| Formula | Symmetry | Method | Remark | Result | expt. |
|---|---|---|---|---|---|
| Cs2CuScBr6 | Fm-3m | r2SCAN | without LO-TO splitting | highest Γ-point phonon frequency 220 cm^-1 | - |
| Rb₂Be₂Si₂O₇ | Pnn2 | r2SCAN | - | maximum thickness-shear electromechanical coupling coefficient k² 0.1 % | - |
| BaSrTh2N4 | R-3m | r²SCAN+rVV10 | - | mass density 8.18 g/cc; E_hull (compound itself excluded from the hull) 17 meV atom⁻¹; atomisation energy per atom 6.03 eV per atom | - |
| Tl₂Zr(BO₃)₂ | R-3m | r2SCAN | - | conduction-band density of states effective mass 4.07 m_e; smallest principal value of the conduction-band effective mass tensor 0.67 m_e; m*_e along the heaviest axis 1.62 m_e; energy of the next band above the CBM at the same k-point, relative to the CBM 0.79 eV; valence-band DOS effective mass 4.16 m_e; minimum eigenvalue of the hole effective-mass tensor 1.57 m_e | - |
| WO₂F | P4/mmm | r²SCAN+rVV10, from the optical spectrum | - | Drude plasma frequency 5.21 eV | - |
| In₃NbS₂ | P-6m2 | rev-vdW-DF2 | - | mass density 6.06 g/cc; E_hull (compound itself excluded from the hull) 13 meV atom⁻¹; DOS(E_F) 0.42 per eV per atom | - |
| ZrPd5 | Cmmm | r2SCAN | - | cell volume per atom 15.7 A^3/atom | - |
| TlSeH | P4/nmm | r2SCAN | - | conduction-band density of states effective mass 0.57 m_e; smallest principal value of the conduction-band effective mass tensor 0.26 m_e; m*_e along the heaviest axis 0.78 m_e; energy of the next band above the CBM at the same k-point, relative to the CBM 0.41 eV; valence-band DOS effective mass 0.86 m_e; minimum eigenvalue of the hole effective-mass tensor 0.28 m_e | - |
| CsPCl6 | R-3m | r²SCAN+rVV10 | - | magnetic moment 0.00 μB per atom | - |
| Ge2SbSeBr2 | P-3m1 | derived from a calculation of effective masses (r²SCAN on HSE06+D3's structure, without spin-orbit coupling) | - | average in-plane hole effective mass (r2SCAN) 0.25 m_e | - |
| CsSeCN | P4mm | r²SCAN, of the electrons alone, at long wavelengths | - | optical anisotropy Δn 0.329; optical index n 1.692 | - |
| La₂SiCl₂ | R-3m | r²SCAN+D4 | - | formation energy -1.90 eV per atom | - |
| rhombohedral BiI₃ | R-3 | r²SCAN+rVV10 | - | electron effective mass 0.83 m_e | - |
| Li₂TiSnS₄ | Cm | r2SCAN | - | cell volume per atom 22.6 A^3/atom | - |
| Li₂CaTl | Fm-3m | r²SCAN, from the optical spectrum | - | Drude plasma frequency 4.16 eV | - |
| KVO₃ | Pbcm | r2SCAN | - | low-frequency dielectric constant 12.2 | static permittivity 9.5 (single crystal, along c) |
| Zn(IO₃)(OH) | Cc | r²SCAN+rVV10 | - | formation energy -0.85 eV per atom | - |
| Li₂HgCl₄ | I-42m | r²SCAN+rVV10 | - | bulk modulus B 17 GPa | - |
| olivine Cd₂GeO₄ | - | r2SCAN | - | formation energy -1.57 eV per atom | - |
| ScTa₃O₆ | P6₃22 | r2SCAN | - | formation energy -2.92 eV per atom | - |
| Ca₅Ga₃ | I4/mcm | r2SCAN | - | mass density 2.92 g/cc; E_hull (compound itself excluded from the hull) 6 meV atom⁻¹; atomisation energy per atom 2.80 eV per atom; DOS(E_F) 0.55 per eV per atom | - |
| LiSc4Se5 | I4/m | r²SCAN+rVV10 | - | formation energy -1.86 eV per atom | - |
| orthorhombic Cu₂GeSe₃ | - | r²SCAN+rVV10 | - | magnetic moment 0.00 μB per atom | - |
| Ba₂CaSi | P4/nmm | linear response in PBEsol | - | electron-phonon interaction constant λ 0.20 | - |